r2SCAN on HSE06 geometries gives an Os-on-Ga substitution in zincblende gallium(III) phosphide (charge 0, spin 1/2, about C3v symmetry) a net spin magnetization summed over all Ga sites of 0.20 electrons, a net spin magnetization summed over all Os sites of 0.44 electrons and a net spin magnetization summed over all P sites of 0.36 electrons.